Computed values

Si$_4$O$_5$N$_2$ layer on the (001) surface of silicon, Si atom (bonded to 2 N at 1.80 to 1.88 Å and 2 Si at 2.40 to 2.51 Å; 1.6 Å from the defect's centre; 1.5 Å into the amorphous Si4O5N2 from the interface) at an N vacancy (charge 0; spin moment 1 μB; 1.6 Å into the amorphous Si4O5N2 from the interface) in a stack by PBEsol ΔSCF on HSE06 geometries (remark: atoms' shifts narrowly missed their lab check; one small model of the interface; the mean of any spin-split line; the carrier is trapped on other atoms nearby; the frozen core made Si's shifts 12% too large in test molecules) -> E$_B$(Si 2p, with defect) − E$_B$(Si 2p, same atom without defect) -0.24 eV
orthorhombic Hf0.5Zr0.5O2(100) on amorphous SiO2, Si atom (bonded to 4 O at 1.59 to 1.65 Å; 1.7 Å from the defect's centre; 0.3 Å into the amorphous SiO2 from the interface) at an O vacancy (charge +2; 1.9 Å into the amorphous SiO2 from the interface) in a stack by HSE06 ΔSCF (remark: atoms' shifts narrowly missed their lab check; one small model of the interface; the alloy is an ordered stand-in; includes a wider rearrangement of the stack; atoms move off their sites; the defect has rebonded away from its first site; the frozen core made Si's shifts 12% too large in test molecules) -> E$_B$(Si 2p, with defect) − E$_B$(Si 2p, same atom without defect) -0.35 eV
nitrided SiO$_2$ on the 4H-SiC{0001} faces, Si atom (bonded to 4 C at 1.86 to 1.95 Å; 2.5 Å from the defect's centre; 0.7 Å into the 4H-SiC from the interface at the Si face (0001) of 4H-SiC) at interstitial H (charge 0; spin moment 1 μB; 1.1 Å into the amorphous SiO2 from the interface at the Si face (0001) of 4H-SiC) in a stack by HSE06 ΔSCF (remark: atoms' shifts narrowly missed their lab check; one small model of the interface; the mean of any spin-split line; the frozen core made Si's shifts 12% too large in test molecules) -> ΔE$_B$(Si 2p) relative to the mean E$_B$ inside the 4H-SiC without the defect -0.05 eV
4H-SiC (space group P6$_3$mc), defect pair of a scandium-for-silicon substitution and an oxygen-for-carbon substitution, 4H polytype, charge -1, on the C site with 4 Si at 1.88 to 1.90 Å and the Si site with 4 C at 1.88 to 1.89 Å, atom: Si with 1 O at 1.67 Å and 3 C at 1.84 to 1.89 Å, 1.7 Å from the defect by HSE06 ΔSCF on r2SCAN geometries (remark: such values missed their lab check; the frozen core may make Si's shifts 10 to 20% too large) -> Si 2p core-level shift relative to the same site in the perfect crystal 0.48 eV, Si 2p core-level binding energy shift relative to the average over Si sites in the perfect crystal 0.46 eV
monoclinic HfO2(001) on amorphous SiO2, Si atom (bonded to 4 O at 1.58 to 1.73 Å; 2.6 Å from the defect's centre; 0.7 Å into the amorphous SiO2 from the interface) at an O vacancy (charge +2; 1.9 Å into the amorphous SiO2 from the interface) in a stack by PBEsol ΔSCF on HSE06 geometries (remark: atoms' shifts narrowly missed their lab check; one small model of the interface; includes a wider rearrangement of the stack; the frozen core made Si's shifts 12% too large in test molecules; not converged with the cell's size) -> E$_B$(Si 2p, with defect) − E$_B$(Si 2p, same atom without defect) 0.61 eV, ΔE$_B$^initial(Si 2p) vs. the same atom without the defect 0.67 eV
Si$_3$N$_4$ layer on the (001) surface of silicon, Si atom (bonded to 1 F at 1.65 Å, 1 N at 1.76 Å and 2 Si at 2.35 to 2.42 Å; bonded to the added F; 1.1 Å into the Si from the interface) at an N vacancy with added 2 F (charge +1; 0.2 Å into the Si from the interface) in a stack by r2SCAN ΔSCF on HSE06 geometries (remark: atoms' shifts narrowly missed their lab check; one small model of the interface; the frozen core made Si's shifts 12% too large in test molecules) -> Si 2p core-level shift relative to the mean binding energy inside defect-free Si 2.32 eV
a-SiO$_2$ on monolayer MoS$_2$, Si atom (bonded to 4 O at 1.58 to 1.80 Å; 2.7 Å from the defect's centre; 3.8 Å into the amorphous SiO2 from the interface) at an O vacancy (charge +2; 1.8 Å into the amorphous SiO2 from the interface) in a stack by HSE06 ΔSCF on HSE06+D3(BJ) geometries (remark: atoms' shifts narrowly missed their lab check; one small model of the interface; includes a wider rearrangement of the stack; the frozen core made Si's shifts 12% too large in test molecules) -> ΔBE(Si 2p) vs. the interior mean of defect-free amorphous SiO$_2$ 2.13 eV
diamond cubic Si, defect pair of gallium at a substitutional site and gold at a substitutional site, charge -2, atom: Si with 3 Si at 2.32 to 2.36 Å and 1 Au at 2.36 Å, 2.4 Å from the defect by r2SCAN ΔSCF (remark: such values missed their lab check; one k-point can split like atoms by about 0.3 eV; the frozen core may make Si's shifts 10 to 20% too large) -> Si 2p core-level binding energy shift from the defect-free crystal -1.18 eV, initial-state term of ΔE$_B$(Si 2p) (defective minus perfect crystal) -1.11 eV, screening contribution to the Si 2p binding-energy shift with respect to the pristine crystal -0.07 eV
Si3N4 on the polar faces of GaN, Si atom (bonded to 3 N at 1.73 to 1.77 Å and 1 Si at 2.63 Å; 1.3 Å from the defect's centre; 3.3 Å into the amorphous Si3N4 from the interface at the N face (000-1) of GaN) at an N vacancy (charge -1; 4.0 Å into the amorphous Si3N4 from the interface at the N face (000-1) of GaN) in a stack by HSE06 ΔSCF (remark: atoms' shifts narrowly missed their lab check; one small model of the interface; a bond of the stack has broken; the frozen core made Si's shifts 12% too large in test molecules) -> E$_B$(Si 2p, with defect) − E$_B$(Si 2p, same atom without defect) -0.61 eV
zinc blende BN, defect pair of a silicon-for-boron substitution and an oxygen-for-nitrogen substitution, charge 0, atom: Si with 1 O at 1.68 Å, 3 N at 1.73 to 1.91 Å and 1 B at 2.05 Å, part of the defect by r2SCAN ΔSCF (remark: such values missed their lab check; the frozen core may make Si's shifts 10 to 20% too large) -> Si 2p binding energy minus that of silicon substituting for boron in charge state +1 -1.74 eV, initial-state component of the Si 2p XPS chemical shift, referenced to silicon substituting for boron in the +1 charge state -1.45 eV, final-state screening term in ΔE$_B$(Si 2p) relative to Si_B(q = +1) -0.29 eV
HfO$_2$ layer on the (001) surface of silicon, Si atom (bonded to 2 O at 1.61 to 1.76 Å and 2 Si at 2.33 to 2.35 Å; 2.4 Å from the defect's centre; 0.5 Å into the Si from the interface) at an O vacancy with added H (charge +3; 0.5 Å into the amorphous HfO2 from the interface) in a stack by HSE06 ΔSCF (remark: atoms' shifts narrowly missed their lab check; one small model of the interface; includes a wider rearrangement of the stack; atoms move off their sites; the passivant doesn't stay bonded at the defect; the frozen core made Si's shifts 12% too large in test molecules) -> Si 2p core-level shift relative to the mean binding energy inside defect-free Si 2.10 eV
HfO$_2$-on-SiO$_2$ dielectric stack on the (001) surface of silicon, Si atom (bonded to 1 O at 1.68 Å and 3 Si at 2.39 to 2.49 Å; 1.3 Å from the defect's centre; 0.3 Å into the Si from the Si/SiO2 interface at the channel's upper face) at an O vacancy (charge 0; 0.1 Å into the amorphous SiO2 from the Si/SiO2 interface at the channel's upper face) in a stack by PBEsol ΔSCF on HSE06 geometries (remark: atoms' shifts narrowly missed their lab check; one small model of the interface; the frozen core made Si's shifts 12% too large in test molecules) -> E$_B$(Si 2p, with defect) − E$_B$(Si 2p, same atom without defect) -0.60 eV, ΔE$_B$^initial(Si 2p) vs. the same atom without the defect -0.20 eV, ΔE$_B$^final(Si 2p), screening term only, vs. the same atom without the defect -0.40 eV
SiO$_2$ layer on the (001) surface of silicon, Si atom (bonded to 1 S at 2.05 Å and 3 Si at 2.30 to 2.41 Å; bonded to the added S; 0.7 Å into the Si from the interface) at a Si dangling bond (backed by three Si, a model of the Pb1 centre) with added S (charge -1; at the interface) in a stack by PBEsol ΔSCF on HSE06 geometries (remark: atoms' shifts narrowly missed their lab check; one small model of the interface; the frozen core made Si's shifts 12% too large in test molecules) -> E$_B$(Si 2p, with defect) − E$_B$(Si 2p, same atom without defect) -0.57 eV, ΔE$_B$^initial(Si 2p) vs. the same atom without the defect -0.48 eV, ΔE$_B$^final(Si 2p), screening term only, vs. the same atom without the defect -0.09 eV
ZrO$_2$-on-SiO$_2$ dielectric stack on the (001) surface of silicon, Si atom (bonded to 2 O at 1.63 to 1.64 Å and 2 Si at 2.32 to 2.36 Å; 5.8 Å from the defect's centre; 0.5 Å into the Si from the Si/SiO2 interface at the channel's upper face) at interstitial H (charge -1; 2.8 Å into the amorphous SiO2 from the Si/SiO2 interface at the channel's upper face) in a stack by HSE06 ΔSCF (remark: atoms' shifts narrowly missed their lab check; one small model of the interface; atoms move off their sites; the frozen core made Si's shifts 12% too large in test molecules) -> E$_B$(Si 2p, with defect) − E$_B$(Si 2p, same atom without defect) -0.06 eV
Si2N2O on Si(001), Si atom (bonded to 1 F at 1.57 Å, 1 O at 1.66 Å and 2 N at 1.69 to 1.74 Å; bonded to the added F; 3.4 Å into the amorphous Si2N2O from the interface) at a Si dangling bond (backed by two N and one O) with added F (charge 0; 3.2 Å into the amorphous Si2N2O from the interface) in a stack by r2SCAN ΔSCF on HSE06 geometries (remark: atoms' shifts narrowly missed their lab check; one small model of the interface; the frozen core made Si's shifts 12% too large in test molecules) -> E$_B$(Si 2p, with defect) − E$_B$(Si 2p, same atom without defect) 1.13 eV